Computed values

orthorhombic Ti5Ni2Zn4 (space group #55) by DFT (r2SCAN) -> resistivity times mean free path along worst axis 73.0 ×10⁻¹⁶ Ω m², spin polarisation of current -4 %
Ni2AgSi4 (space group R-3m) by DFT (r2SCAN) -> resistivity times mean free path along worst axis 37.4 ×10⁻¹⁶ Ω m²
tetragonal Sr2CdZn4Sn3 (space group #115) by DFT (r2SCAN) -> resistivity times mean free path along worst axis 79.6 ×10⁻¹⁶ Ω m²
orthorhombic Sc6MgRh5 (space group #71) by DFT (r2SCAN) -> resistivity times mean free path along worst axis 19.6 ×10⁻¹⁶ Ω m²
Ag9ZnAl2 (space group P4/mmm) by DFT (r2SCAN) -> resistivity times mean free path along worst axis 11.7 ×10⁻¹⁶ Ω m²
monoclinic K3Os2P3 (space group #11) by DFT (r2SCAN) -> resistivity times mean free path along worst axis 301 ×10⁻¹⁶ Ω m²
Y2HfNi9 (space group R-3m) by DFT (r2SCAN) -> resistivity times mean free path along worst axis 18.1 ×10⁻¹⁶ Ω m², spin polarisation of current 6 %
hexagonal Hf2NbB6 (space group #191) by DFT (r2SCAN) -> resistivity times mean free path along worst axis 10.3 ×10⁻¹⁶ Ω m²